Computed values

compound  symmetry  case  functional  remark  result
ZrO2 in the tetragonal P42/nmc structure with La replacing 6.25% of the cations, charge-balanced by vacancies on 1.56% of the O sites  -  on a (001) polar-phase template at -3% epitaxial strain, in its own energetically favored orientation, one Zr30La2O63 quasirandom configuration  r²SCAN+rVV10  -  mean Born effective charge of La 4.30 e; mean Born effective charge of Zr 5.42 e; mean Born effective charge of O -2.72 e
HBr-mediated In–Sb bond scission in the InSb model cluster InCl2(H2O)-SbH2 in water  -  with 3 extra explicit solvent waters and 1 molar etchant (already assembled), an alternative to the lowest-lying pathway found, new ligand first attaches to the metal center  ωB97M-V/SMD//B3LYP-D4  this method missed its lab check; the metal has fewer neighbors than in many solids, so may react far more easily than its film; the metal may hold too few waters; ωB97M-V's barriers on metals are below measured ones  Gibbs energy barrier at 25 °C (largest rise from the reactants or any minimum reached first) 97.5 kJ/mol
amorphous InGaZnO4 of low density (5.53 g/cm³)  -  O atom (of a hydroxyl; neighbours Ga at 2.12 Å (which has 5 O), In at 2.23 Å (6 O), In at 2.27 Å (5 O); H at 0.964 Å; 0.96 Å from the defect) at interstitial H (charge +1; as a hydroxyl; nearest metals In at 2.6 Å, Ga at 2.6 Å, In at 3.0 Å, Ga at 3.0 Å and Zn at 3.5 Å)  LAK ΔSCF on r²SCAN geometries  a learned potential made the glass; includes a lasting rearrangement of the glass; without the cell's charged background, about 0.2 eV higher per unit of positive charge  core-level O 1s binding-energy shift (relative to its element's mean in the defect-free film) 1.65 eV
SiC  P63mc  B on C's site at the single Shockley stacking fault (4,2) on (0001), 6H polytype, Zhdanov numbers counted towards the Si face, charge -1  PBEsol on r²SCAN geometries  not checked against measurements  segregation energy (on the site nearest the fault plane, negative if bound, from the side of the polar fault on which the guest's energy is lower) -0.039 eV
aluminium antimonide (AlSb)  #216  S incorporated on the Sb sublattice  r²SCAN+rVV10 with HSE06 band edges  this method missed its lab check on levels  zero phonon line (hole capture at charge 0) 1.50 eV; relaxation energy (hole capture at charge 0) 0.10 eV; emission width at 300 K (hole capture at charge 0) 0.17 eV
the gas-phase dissociative ionization e⁻ + WCp(CO)2(NO) → W(CO)2(NO) + Cp⁺ + 2 e⁻  -  -  B2GP-PLYP-D3(BJ)//ωB97X-D3(BJ)  not checked against measurements; spin-contaminated  thermochemical threshold energy at 0 K 14.39 eV
bare Ru(0001) slab  -  reaction [I]* + HfCl4 → Cl* + [I]HfCl3 at a full inhibitor layer of iodoethane (bound by EtI → C2H4* + I* + ½ H2; 2.5 per nm²), 1.57 nm² supercell, gas pressure 10 Pa  transition-state theory on r²SCAN+rVV10  not checked against measurements; no saddle was found; the products lie above the transition state; with estimated vibrations  log10 of the reaction probability per collision (250 °C) -13.1
interstitial H in amorphous In-Zn oxide (In:Zn = 1:2)  -  mean over samples  HISS + transition-state theory with r²SCAN prefactors  a learned potential made the glass; the activation energy is too high, to judge by measurements  activation energy of the defect's diffusivity (charge +1, 100 to 400 °C) 1.33 eV
near-interface oxygen vacancy in a-HfO2/a-In2O3  -  1.0 Å into the amorphous HfO2 from interface 1, total charge +2, reaction: among the atoms of H in the O vacancy + H on a nearby anion, a step that breaks In-H, Hf-H and O-H and forms In-H, Hf-H and O-H  r²SCAN + harmonic transition-state theory  one path at one site in one model; a more direct path may be much lower; only H's modes are counted; no tunnelling; not checked against measurements  kinetic isotope effect on the forward rate, hydrogen over deuterium (at 125 °C) 1.5; kinetic isotope effect on the forward rate, hydrogen over deuterium (at 400 °C) 1.4; kinetic isotope effect on the reverse rate, hydrogen over deuterium (at 125 °C) 1.5; kinetic isotope effect on the reverse rate, hydrogen over deuterium (at 400 °C) 1.4
Ta(C2H5)Br4(a) → TaBr4(a) + C2H5(a) at the Al-terminated Al3Ta(110) surface  -  -  optB88-vdW//rev-vdW-DF2  the same calculation in rev-vdW-DF2 missed its lab check; the barrier may be too low, as DFT didn't follow the whole path  activation barrier from the adsorbed reactant 0.18 eV
bare W(110)  -  reaction [C2H3O2]* + WCl5 → Cl* + [C2H3O2]WCl4* at a full inhibitor layer of acetic acid (bound by AcOH → C2H3O2* + ½ H2; 7.4 per nm²), less one molecule per cell,, 1.48 nm² cell  optB88-vdW//r²SCAN+rVV10  not checked against measurements; a structure isn't fully relaxed; from a constrained structure, not a true saddle; the adsorbed precursor is ionized, so this holds only at about one per cell; the true top may be higher  activation barrier (from the adsorbed state) 2.21 eV
the gas-phase ligand exchange Ti(N(CH3)2)4 + BH3 → TiH(N(CH3)2)3 + BH2N(CH3)2  -  -  r²SCAN-D4//ωB97X-D3(BJ)  not checked against measurements  transition-state enthalpy at 298 K (relative to the separated reactants, singlet path, step 2 of 2) -85.0 kJ/mol
bare (100) face of TiN  -  MoO2Cl2 adsorbed on a full inhibitor layer of trichloro(propyl)silane (bound by Si(nPr)Cl3 → SiC3H7Cl2* + Cl*; 1.7 per nm²), less one molecule per cell,, 1.78 nm² supercell, gas pressure 10 Pa  transition-state theory on optB88-vdW//r²SCAN+rVV10  not checked against measurements; its electronic state is in doubt; with estimated vibrations  log10 of the equilibrium fractional coverage by the intact molecule, ignoring reactions (400 °C) 0.0
Ni(dmap)2 adsorbed on Ni(111)  -  dmap: 1-dimethylamino-2-propoxide  rev-vdW-DF2  -  zero-point energy change on adsorption -0.07 eV; net Bader charge on the adsorbate -0.20 e; work function change on adsorption (one adsorbate per 1.32 nm²) -1.81 eV; highest harmonic wavenumber of the adsorbate 3059 cm-1
polar orthorhombic (Pca21) ZrO2 with Y on 6.25% of the cation sites and compensating vacancies on 1.56% of the O sites  -  clamped to the polar phase's (111) plane at -1% biaxial strain, in its own lowest orientation, one quasi-random Zr30Y2O63 cell  r²SCAN+rVV10  -  effective coordination number of Y 6.4; mean bond length of Y 2.252 Å; effective coordination number of Zr 6.7; mean bond length of Zr 2.138 Å; effective coordination number of O 3.4; mean bond length of O 2.142 Å
CH2N adsorbed on Ni-terminated δ-Ni2Si(100) (axes b < a < c)  -  -  optB88-vdW//rev-vdW-DF2  the same calculation in rev-vdW-DF2 missed its lab check  formation energy (against CH4(g), NH3(g) and H2(g)) 1.31 eV